Within HISS, orthorhombic Cu4FeRh (space group Amm2) is found to have a density of states N(E) averaged over approximately EF ± 0.2 eV of 0.304 states/eV per atom, a degree of spin polarisation around EF of -8.80 % and a largest atomic spin magnetic moment of 3.514 Bohr magnetons. Within WC, trigonal Ag2Pt3 (space group P-3m1) is found to have a density of states N(E) averaged over approximately EF ± 0.2 eV of 0.866 states/eV per atom. Within PBEsol, orthorhombic AsGa2InN2 (space group Imm2) (+0.75% biaxial strain in the (001) plane) is found to have a density of states N(E) averaged over approximately EF ± 0.2 eV of 0.150 states/eV per atom, a strain energy per atom of 0.775 meV/atom and a ⟨σ∥⟩ (tension positive) of 0.969 GPa. Within mBEEF, MgRhCuZn (space group Pmmm) is found to have a density of states N(E) averaged over approximately EF ± 0.2 eV of 0.262 states/eV per atom and an average Fermi velocity of 7.057 10⁵ m/s. tetragonal CaCuO2 (space group P4/mmm) (+0.8% biaxial strain in the (110) plane) was studied in optB86b-vdW, where its density of states N(E) averaged over approximately EF ± 0.2 eV equals 0.180 states/eV per atom, its average Fermi velocity equals 6.591 10⁵ m/s, its strain energy per atom equals 1.074 meV/atom and its ⟨σ∥⟩ (tension positive) equals 2.105 GPa. Within PBEsol, Zr2TiNiSi4 (space group Pm) is found to have a density of states N(E) averaged over approximately EF ± 0.2 eV of 0.488 states/eV per atom, a G_Hill of 37.38 GPa, a Young's modulus (Voigt–Reuss–Hill average) of 103.2 GPa, a νH of 0.380, an isotropic aggregate VP of 5.933 km/s and a shear sound speed (polycrystalline) of 2.607 km/s. Within LDA, hexagonal CuSn (space group P6/mmm) is found to have a density of states N(E) averaged over approximately EF ± 0.2 eV of 0.385 states/eV per atom and an energy relative to the P63/mmc phase of 115.2 meV/atom. monoclinic Pt2Se4Te2W (space group C2/m) was studied in optPBE-vdW, where its density of states N(E) averaged over approximately EF ± 0.2 eV equals 0.825 states/eV per atom. orthorhombic AgAlCu2 (space group Pmm2) was studied in optB88-vdW, where its density of states N(E) averaged over approximately EF ± 0.2 eV equals 0.268 states/eV per atom and its average Fermi velocity equals 10.91 10⁵ m/s. orthorhombic ordered YFe2Sn0.5Si1.5 (space group Amm2) was studied in PBEsol (remark: doubtful: it relaxed to a cell whose proportions differ from the given one's by over 8%), where its density of states N(E) averaged over approximately EF ± 0.2 eV equals 0.987 states/eV per atom, its degree of spin polarisation around EF equals -32.65 %, its G_Hill equals 54.73 GPa, its Young's modulus (Voigt–Reuss–Hill average) equals 145.5 GPa, its largest atomic spin magnetic moment equals 0.328 Bohr magnetons and its νH equals 0.329. Within WC, tetragonal CdOSc2Zr (space group P4/mmm) (on the lattice of MgSc2ZrO) is found to have a density of states N(E) averaged over approximately EF ± 0.2 eV of 0.578 states/eV per atom. Within r²SCAN, tetragonal AlPt2Rh (space group P4/mmm) is found to have a density of states N(E) averaged over approximately EF ± 0.2 eV of 0.629 states/eV per atom and an average Fermi velocity of 5.215 10⁵ m/s. monoclinic ordered Si0.5Ge0.125Sn0.375 (space group P2) (-1.2% uniaxial strain along [001]) was studied in LDA, where its density of states N(E) averaged over approximately EF ± 0.2 eV equals 0.033 states/eV per atom. Within OFR2, tetragonal As2Pd2Sr (space group I4/mmm) is found to have a density of states N(E) averaged over approximately EF ± 0.2 eV of 0.392 states/eV per atom. CdSn2As2 (space group R-3m) (+3% shear strain between [11-20] and [1-100]) was studied in HSE06, where its density of states N(E) averaged over approximately EF ± 0.2 eV equals 0.254 states/eV per atom, its strain energy per atom equals 1.922 meV/atom and its σ_shear equals 0.823 GPa. Within r²SCAN+SOC, orthorhombic BHf3N2 (space group Immm) is found to have a density of states N(E) averaged over approximately EF ± 0.2 eV of 0.206 states/eV per atom. Within r²SCAN, W3Mo5 (space group Im-3m) (on the lattice of Nb3Mo5) is found to have a density of states N(E) averaged over approximately EF ± 0.2 eV of 0.511 states/eV per atom. Within r²SCAN, Ga5N2As3 (space group R3m) is found to have a density of states N(E) averaged over approximately EF ± 0.2 eV of 0.086 states/eV per atom. Within HSE06, tetragonal NbO4Sr2 (space group I4/mmm) (+1% uniaxial strain along [110]) is found to have a density of states N(E) averaged over approximately EF ± 0.2 eV of 0.284 states/eV per atom, a strain energy per atom of 0.515 meV/atom and an axial stress under uniaxial loading (tensile positive) of 1.142 GPa. Cu3AsS4 (space group P-43m) (+2.4% biaxial strain in the (001) plane) was studied in rMS-RPBEl, where its density of states N(E) averaged over approximately EF ± 0.2 eV equals 0.347 states/eV per atom, its strain energy per atom equals 5.768 meV/atom and its ⟨σ∥⟩ (tension positive) equals 2.269 GPa. Within SCAN+rVV10, cubic Co4HfSc (space group F-43m) is found to have a density of states N(E) averaged over approximately EF ± 0.2 eV of 1.037 states/eV per atom. Within r²SCAN, monoclinic silver(II) fluoride (space group P21/c) (+1% biaxial strain in the (001) plane) is found to have a density of states N(E) averaged over approximately EF ± 0.2 eV of 0.446 states/eV per atom, a strain energy per atom of 0.207 meV/atom and a ⟨σ∥⟩ (tension positive) of 0.193 GPa. Within LDA, cubic CuNi (space group Pm-3m) is found to have a density of states N(E) averaged over approximately EF ± 0.2 eV of 1.796 states/eV per atom, an average Fermi velocity of 1.796 10⁵ m/s and a largest atomic spin magnetic moment of 0.066 Bohr magnetons. Within HSE06, hexagonal ordered In0.5Al0.5Ag3 (space group P-6m2) is found to have a density of states N(E) averaged over approximately EF ± 0.2 eV of 0.293 states/eV per atom. Ag8Al (space group I4/mmm) (+1.5% biaxial strain in the (110) plane) was studied in HISS, where its density of states N(E) averaged over approximately EF ± 0.2 eV equals 0.232 states/eV per atom, its strain energy per atom equals 2.333 meV/atom and its ⟨σ∥⟩ (tension positive) equals 1.222 GPa. Within LDA, cubic C3GeSi4 (space group P-43m) (remark: doubtful: the k-mesh, or the interpolation on it, may be too coarse) is found to have a density of states N(E) averaged over approximately EF ± 0.2 eV of 0.141 states/eV per atom. Within WC, CGaTa2 MAX phase (space group P63/mmc) is found to have a density of states N(E) averaged over approximately EF ± 0.2 eV of 0.380 states/eV per atom. tetragonal Al4Co (space group I4/mmm) (+3.38% shear strain between [110] and [001]) was studied in MS-B86bl, where its density of states N(E) averaged over approximately EF ± 0.2 eV equals 0.402 states/eV per atom, its strain energy per atom equals 2.498 meV/atom and its σ_shear equals 1.614 GPa. MnFe2 (space group Cmcm) (-1.2% biaxial strain in the (100) plane) was studied in r²SCAN, where its density of states N(E) averaged over approximately EF ± 0.2 eV equals 1.082 states/eV per atom, its strain energy per atom equals 5.495 meV/atom and its ⟨σ∥⟩ (tension positive) equals -7.828 GPa. tetragonal AgMgRuZr (space group P4mm) (on the lattice of MgZrRuRh) was studied in r²SCAN, where its density of states N(E) averaged over approximately EF ± 0.2 eV equals 0.527 states/eV per atom, its average Fermi velocity equals 4.086 10⁵ m/s, its ħω_p (directional average) equals 4.536 eV, its ħω_p,ab equals 4.302 eV, its Drude plasma energy ħω_p along the c axis equals 4.971 eV and its ρ × λ (directional average) equals 13.17 10⁻¹⁶ Ω m². orthorhombic Au4InSn (space group Cmmm) was studied in r²SCAN+SOC, where its density of states N(E) averaged over approximately EF ± 0.2 eV equals 0.323 states/eV per atom. 2H-niobium diselenide (+1.5% shear strain between [1-100] and [0001]) was studied in SCAN+rVV10, where its density of states N(E) averaged over approximately EF ± 0.2 eV equals 0.913 states/eV per atom, its strain energy per atom equals 0.099 meV/atom and its σ_shear equals 0.094 GPa.